Computed values

C13H8BrNO3S in P-1 / r²SCAN+rVV10 / mean Bader atomic volume of carbon 10.1 Å³ / mean Bader atomic volume of hydrogen 5.8 Å³ / mean Bader atomic volume of oxygen 16.9 Å³ / mean Bader atomic volume of nitrogen 7.3 Å³ / mean Bader atomic volume of sulfur 25.7 Å³ / mean Bader atomic volume of bromine 36.0 Å³
monoclinic Ba₂ZnGa in No. 11 / r2SCAN meta-GGA / Ga NQCC (absolute value) 22.7 MHz / position of the highest-frequency peak in the gallium NQR spectrum 12.6 MHz